{"formula": "O vacancy with one H inside, in amorphous InSbO (cation ratio In:Sb = 5:1)", "case": "mean value over the sites", "xc": "DFT-HSE06", "remark": "a learned potential made the glass; not checked against measurements", "reaction energy of H2 gas with the vacancy to fill it, per H atom, charge 0 empty and +1 filled, Fermi level at the conduction band edge (CBM), negative if favorable [eV]": -0.33, "reaction energy of H2 gas with the vacancy to fill it, per H atom, charge +2 empty and +1 filled, Fermi level at the conduction band edge (CBM), negative if favorable [eV]": 0.31}